DFT results

## clean Ir(111) surface, surface Ir atom (bonded to 9 Ir, and to S of the adsorbate; 0.1 Å above the adsorbate-free surface's top heavy atom; one of 2 alike) beside reacted SOCl2 (split into OS (on Ir) and 2 × Cl (on Ir)), coverage 0.98 per nm²
r2SCAN+rVV10 results
remark: other products may be lower
shortest bond length Ir-Ir: 2.68 Å
longest bond length Ir-Ir: 2.76 Å
bond length Ir-S (to the adsorbate): 2.29 Å